Formula; Space group; System; Functional; Remark; Result
CH3NH2 adsorbed on Si-terminated NiSi2(111); -; -; detailed balance with unit sticking on RPBE//rev-vdW-DF2; the same calculation in rev-vdW-DF2 missed its lab check on binding energies; "log10(k_des/s⁻¹) at 200 °C 12.2; log10(k_des/s⁻¹) at 300 °C 12.9; log10(k_des/s⁻¹) at 400 °C 13.4"
Hg₂AsF₆; C2/m; relaxed using the r2SCAN functional, a the shortest axis and b the longest; HSE06 + Boltzmann transport with a constant relaxation time; "the same calculation in r2SCAN missed its lab check on Hall coefficients for a constant mean free path; without dispersion, so weakly bound layers or chains may lie too far apart; so anisotropic that a polycrystal's value can lie far from the mean; numerically unsure, as it hardly conducts in one direction"; low-field ordinary Hall constant at 295 K, averaged over field directions (positive if hole-like) 8.13 ×10⁻¹⁰ m³/C